Simulation summary

crystal, symmetry, case, method, result
GaAlP2, P-4m2, -1.5% uniaxial strain along [100], DFT-PBE, length of lattice vector c 5.538 Å; crystal density 3.179 g/cm3; mean nearest-neighbour distance 2.374 Å; shortest Ga–X distance (X in the first shell) 2.377 Å; distance from gallium to the furthest atom in its first coordination sphere 2.387 Å
WMo, Cmme, -, DFT-PBE, K0 282 GPa